Computed values

1. methylated amorphous SiO₂ with 2.8 Si-CH₃/nm² and 1.4 OH/nm² (model of SiOCH), reaction O-H* + SiMe3Cl → O-SiMe3* + HCl (SiMe3Cl = chlorotrimethylsilane), 1.45 nm² slab cell, gas phase at 10 Pa: transition-state theory on HSE06-D3(BJ)//r2SCAN+rVV10 (remark: r2SCAN+rVV10 missed its lab check on sticking probabilities; one patch of a glass that a learned potential made; the slab may have a lower form) kB T² d ln k/dT for the reaction from the adsorbed state at 250 °C 1.40 eV, log10 of the rate constant from the adsorbed state in s⁻¹ at 250 °C -1.8, log10 of the back-reaction rate constant in s⁻¹ at 250 °C -2.4, log10 of the probability of reaction per gas-surface collision at 250 °C -12.1